{"formula": "HfO2", "sg": "P-3m1", "case": "sheet, 2 layers", "xc": "r2SCAN", "E_vac − E_VBM [eV]": 8.2}
{"formula": "In3GaS4", "case": "sheet", "xc": "PBEsol", "remark": "doubtful", "E_vac − E_VBM [eV]": 6.4}
{"formula": "K2PtC2", "sg": "P-3m1", "case": "(11-20) surface, 10.4 Å film", "xc": "PBE", "E_vac − E_VBM [eV]": 2.3}
{"formula": "monoclinic silver(II) oxide(001)", "case": "thickness t = 10.7 Å", "xc": "revTPSS", "E_vac − E_VBM [eV]": 5.7}
{"formula": "ordered Mg0.75Zn0.25O(010)", "sg": "C2/m", "case": "thickness t = 7.5 Å", "xc": "PBEsol+D3(BJ)", "E_vac − E_VBM [eV]": 4.3}
{"formula": "In2WO6(001)", "sg": "P42/mnm", "case": "thickness t = 14.5 Å", "xc": "r2SCAN", "E_vac − E_VBM [eV]": 5.0}
{"formula": "KF", "sg": "Fm-3m", "case": "(110) surface, 9.4 Å film", "measured": "KF (Fm-3m): ionisation energy = 10.44 eV (photoelectric threshold)", "xc": "LDA", "E_vac − E_VBM [eV]": 5.9}
{"formula": "germanium-III(001)", "case": "H-passivated thin film, t = 5.4 Å", "xc": "HSE06", "E_vac − E_VBM [eV]": 5.6}
{"formula": "MoSeTe", "sg": "P63mc", "case": "2D sheet, N = 3 layers", "xc": "HSE06", "remark": "doubtful: the run may have ended in a false, metastable or unconverged electronic or spin state", "E_vac − E_VBM [eV]": 3.7}
{"formula": "Al2O3", "case": "(100) film, about 12 Å thick, with Ga for the outermost Al", "xc": "PBEsol", "E_vac − E_VBM [eV]": 7.2}
{"formula": "WMoSSe3", "sg": "Pmn21", "case": "sheet, 2 layers", "xc": "HSE06@PBE", "remark": "doubtful", "E_vac − E_VBM [eV]": 4.9}
{"formula": "Al2CS", "sg": "R3m", "case": "(11-20) surface, 6.9 Å film", "xc": "PBEsol", "E_vac − E_VBM [eV]": 4.9}
{"formula": "Y2O3", "sg": "R-3c", "case": "(0001) surface, 5.1 Å film", "xc": "PW91", "E_vac − E_VBM [eV]": 3.4}
{"formula": "ordered Hf0.5Ti0.5O2(100)", "sg": "I-4m2", "case": "thickness t = 3.9 Å", "xc": "HSE03", "E_vac − E_VBM [eV]": 8.1}
{"formula": "ordered Mg0.5Zn0.5S0.5Se0.5(11-20)", "sg": "P3m1", "case": "thickness t = 8.1 Å", "xc": "HSE06@PBE", "E_vac − E_VBM [eV]": 6.9}
{"formula": "galena (lead sulfide)", "case": "(001) slab, thickness t = 8.8 Å", "measured": "PbS (Fm-3m): ionisation energy = 5 eV (photoemission threshold)", "xc": "PBEsol", "E_vac − E_VBM [eV]": 4.4}